Crystal & Space group & System & Functional & Remark & Result \\
\hline
Au4InGa2 & R-3m & (10-11) surface, 7.3 Å film & r²SCAN+SOC & - & density of states within about 0.2 eV of the Fermi level 0.369 states/eV per atom \\
ScPd5Si & P4/mmm & Pb substituting for Si, 1 in 4 & HSE06 & - & substitution energy 2.58 eV \\
Ga$_{2}$ZnMg$_{3}$Au$_{2}$Ca$_{2}$ & C2, monoclinic & - & PET-MAD-S 1.6 (machine-learned potential) & - & bulk modulus 56 GPa \\
GaRh$_{2}$Hf & I4/mmm, tetragonal & Ni substituting for Rh, 1 in 16 & BEEF-vdW & doubtful: it includes the strain energy of another functional's geometry & substitution energy 1.03 eV \\
CoSeBr & Pmmn & - & rVV10 & - & density of states within about 0.2 eV of the Fermi level 0.365 states/eV per atom; shear modulus (Hill average) 23.95 GPa; Young's modulus (Hill average) 59.16 GPa; largest spin moment on one atom 0.118 μB; Poisson's ratio (Hill average) 0.235 \\
Ta4Mo & - & (001) film, about 8 Å thick ({100} on the underlying cubic axes), with Zr for the outermost Ta & HSE06 & - & calculated band gap 0.00 eV \\
Ga$_{2}$Zn$_{2}$Sc & I4/mmm, tetragonal & (100) surface, 3.9 Å film & r2SCAN & - & density of states within about 0.2 eV of the Fermi level 0.428 states/eV per atom \\
MnSi$_{2}$ & I4/mmm, tetragonal & (001) surface, 14.6 Å film & BLYP+SOC & - & work function 4.20 eV \\
SnGe5 & Pmm2 & neutral Sn vacancy, 24-atom cell, Sn-rich & vdW-DF3-opt1 & doubtful: it includes the strain energy of another functional's geometry & defect formation energy 2.08 eV \\
NbGaO$_{4}$ & C2/m, monoclinic & Zn substituting for Ga, 25% Zn & DD-r²SCANH & - & calculated widest gap near the Fermi level 3.213 eV; calculated gap between filled and empty levels 2.828 eV; net spin moment of the cell 1 μB; largest spin moment on one atom 0.792 μB \\
CrCdTlCl$_{6}$ & P312, trigonal & - & HSE12 & - & net moment 0.33 μB/atom \\
Pt3AgGa2 & P4/mmm & (110) surface, 6.1 Å film & r2SCAN & - & density of states within about 0.2 eV of the Fermi level 0.314 states/eV per atom \\
AlFe$_{2}$ & I4$_{1}$/amd, tetragonal & (001) surface, 22.3 Å film & r2SCAN & - & surface energy 1.83 J/m2 \\
Hg$_{2}$Cd$_{5}$Te$_{7}$ & Cm, monoclinic & neutral Hg vacancy defect (site 1 of 2), 42-atom cell, from the pure elements & r²SCAN+D3(BJ)-ATM & doubtful: it includes the strain energy of another functional's geometry & defect formation energy 2.00 eV \\
Al$_{4}$Cu$_{3}$ & R3m, rhombohedral & - & LDA & - & calculated band gap 0.00 eV \\
AgMgBa & I4/mmm, tetragonal & - & HSE06 & - & density of states within about 0.4 eV of the Fermi level 0.652 states/eV per atom \\
Ga$_{5}$ZnAg$_{6}$ & C2/m, monoclinic & neutral antisite Ga on the Ag sublattice (site 2 of 2), 36-atom cell, from the pure elements & r2SCAN & - & defect formation energy 0.24 eV \\
Ni$_{6}$Ti$_{3}$Hf$_{2}$Mg & Immm, orthorhombic & - & PBEsol & - & volume 14.1 Å³/atom \\
RhTaGe & Pnma, orthorhombic & (010) surface, 3.8 Å film & r2SCAN & - & work function 4.51 eV \\
AlCu$_{4}$ & P$\bar{3}$m1, trigonal & - & r2SCAN & - & volume 12.2 Å³/atom \\
AlNi$_{2}$Mg & Fm$\bar{3}$m, cubic & (110) surface, 10.3 Å film & r2SCAN & - & surface energy 1.52 J/m2 \\
AuBaSbTe$_{3}$ & P2$_{1}$/m, monoclinic & Bi substituting for Te (next to 1 Au and 2 Sb), 1 in 12 & PBEsol+D3 & doubtful: it includes the strain energy of another functional's geometry & substitution energy 1.32 eV \\
MgFe3O5 & Cmcm & - & PBEsol & not the ground state; doubtful & energy of formation -1.51 eV/atom \\
IrCaP & P2$_{1}$3, cubic & - & PBEsol & - & energy of formation -1.00 eV/atom \\
VLiO$_{2}$ & I4$_{1}$/amd, tetragonal & neutral native O interstitial, 32-atom cell & PBEsol & doubtful & net spin moment of the cell 0.003 μB \\
La$_{4}$SbSe$_{3}$ & I4/mmm, tetragonal & - & r²SCAN+SOC & - & density of states within about 0.4 eV of the Fermi level 0.558 states/eV per atom \\
Ga$_{6}$Ti$_{10}$C & P$\bar{3}$1m, trigonal & - & r²SCAN+SOC & - & density of states within about 0.4 eV of the Fermi level 0.841 states/eV per atom \\
KNaLaNbO5 & P4/nmm & Sn substituting for Nb, 1 in 4 & MS1 & - & net spin moment of the cell 1 μB; largest spin moment on one atom 0.108 μB \\
zircon-type VScO$_{4}$ & - & Re substituting for Sc, 1 in 6 & r2SCAN & - & lattice constant a 6.730 Å; lattice constant c 6.187 Å; mean distance from the doped site to its 8 nearest neighbours 2.286 Å; change in volume per atom -0.424 % \\
rock-salt GaTe & - & B substituting for Te, 6.25% B & r2SCAN & - & density of states within about 0.4 eV of the Fermi level 0.343 states/eV per atom \\
Rh$_{2}$Mo & Cmcm, orthorhombic & neutral Rh vacancy defect (next to 6 Mo and 6 Rh), 36-atom cell, Rh-rich & HSE06 & doubtful: it includes the strain energy of another functional's geometry & defect formation energy 3.07 eV \\
CrV$_{4}$Ti & C2/m, monoclinic & - & OFR2 & - & density of states within about 0.4 eV of the Fermi level 1.515 states/eV per atom \\